| Crystal | Space group | Case | Method | Remark | Result | observed |
|---|---|---|---|---|---|---|
| CsVCl6 | F-43m | - | EV93 | doubtful | average high-frequency dielectric constant 2.894; zero-frequency electronic refractive index (directional average) 1.701 | - |
| KRb3Sr4Bi4 | I4mm | - | PBEsol | doubtful | average high-frequency dielectric constant 7.115; zero-frequency electronic refractive index (directional average) 2.667 | - |
| Sr2ScO3Cl | P4/nmm | +3% uniaxial strain along [110] | r2SCAN+D3(BJ)-ATM | - | average high-frequency dielectric constant 3.557; zero-frequency electronic refractive index (directional average) 1.886 | - |
| CsNaSeF6 | P312 | +2% equibiaxial strain in (0001), other strain components zero | r2SCAN+D3(BJ)-ATM | - | average high-frequency dielectric constant 2.041; zero-frequency electronic refractive index (directional average) 1.429; double refraction (n_e − n_o) -0.008 | - |
| rock-salt SrO | - | - | AM05 | - | average high-frequency dielectric constant 3.839; zero-frequency electronic refractive index (directional average) 1.959; double refraction (n_e − n_o) 0.000 | electronic permittivity 3.2 (rock-salt), refractive index 1.87 (average index) |
| Sr2As2O2Se3 | C2/m | - | PBEsol | doubtful | average high-frequency dielectric constant 12.52; zero-frequency electronic refractive index (directional average) 3.538 | - |
| Mg2ZnSn3O6 | Fmm2 | - | PBEsol | - | average high-frequency dielectric constant 4.648; zero-frequency electronic refractive index (directional average) 2.156 | - |
| Be2Zn2Se3S | Cm | - | r2SCAN | - | average high-frequency dielectric constant 5.798; zero-frequency electronic refractive index (directional average) 2.408 | - |
| Mg2AgInTe4 | I-42m | - | PBEsol | doubtful | average high-frequency dielectric constant 7.944; directionally averaged lattice thermal conductivity κ_L at 300 K 2.825 W m-1 K-1; in-plane (⊥ c) lattice thermal conductivity at 300 K 2.896 W m-1 K-1; κ_ph ∥ c at 300 K 2.682 W m-1 K-1; Tr(κ_L)/3 at 300 K with zero isotopic mass variance 2.851 W m-1 K-1; zero-frequency electronic refractive index (directional average) 2.818 | - |
| NaCuC2 | P4/mmm | +0.5% uniaxial strain along [100] | r2SCAN | doubtful | average high-frequency dielectric constant 4.533; zero-frequency electronic refractive index (directional average) 2.129 | - |
| Al6P5As | Pmm2 | - | PBEsol | doubtful | average high-frequency dielectric constant 8.500; directionally averaged lattice thermal conductivity κ_L at 300 K 40.74 W m-1 K-1; Tr(κ_L)/3 at 300 K with zero isotopic mass variance 40.74 W m-1 K-1; zero-frequency electronic refractive index (directional average) 2.916 | - |
| InGaSe2 | P-1 | - | PBEsol | doubtful | average high-frequency dielectric constant 13.46; zero-frequency electronic refractive index (directional average) 3.669 | - |
| K2AgSb | Cmcm | -1.5% strain applied along the [100] axis | PBEsol | doubtful | average high-frequency dielectric constant 7.569; zero-frequency electronic refractive index (directional average) 2.751 | - |
| BaTe3 | P-421m | - | r2SCAN | doubtful | average high-frequency dielectric constant 10.40; zero-frequency electronic refractive index (directional average) 3.224 | - |
| Rb2NbSeCl5 | I4mm | at 6 gigapascals | HLE16 | - | average high-frequency dielectric constant 3.783; zero-frequency electronic refractive index (directional average) 1.945 | - |
| RbKTe5 | Cm | - | r2SCAN | doubtful | average high-frequency dielectric constant 11.64; zero-frequency electronic refractive index (directional average) 3.412 | - |
| MgGa2Se4 | I-42m | - | PBEsol | doubtful | average high-frequency dielectric constant 7.116; zero-frequency electronic refractive index (directional average) 2.668 | - |
| Li8PoTe3 | Pm-3m | - | PBEsol | - | average high-frequency dielectric constant 5.273; zero-frequency electronic refractive index (directional average) 2.296; double refraction (n_e − n_o) 0.000 | - |
| Sc4Ga3N7 | R3m | - | PBEsol | doubtful | average high-frequency dielectric constant 10.03; zero-frequency electronic refractive index (directional average) 3.168 | - |
| Ba3NAs | P63/mmc | - | PBEsol | doubtful | average high-frequency dielectric constant 11.08; zero-frequency electronic refractive index (directional average) 3.328 | - |
| LaLi2InO4 | P-3m1 | - | r2SCAN+D3(BJ)-ATM | - | average high-frequency dielectric constant 3.528; zero-frequency electronic refractive index (directional average) 1.878; double refraction (n_e − n_o) -0.318 | - |
| TaNb5N10 | Cm | - | r2SCAN | - | average high-frequency dielectric constant 11.20; zero-frequency electronic refractive index (directional average) 3.346 | - |
| pirquitasite (Ag2ZnSnS4) | I-4 | - | r2SCAN+D3(BJ)-ATM | doubtful | average high-frequency dielectric constant 6.778; zero-frequency electronic refractive index (directional average) 2.603 | - |
| Sc2SnGeO7 | Cm | - | HLE16 | - | average high-frequency dielectric constant 3.533; zero-frequency electronic refractive index (directional average) 1.879 | - |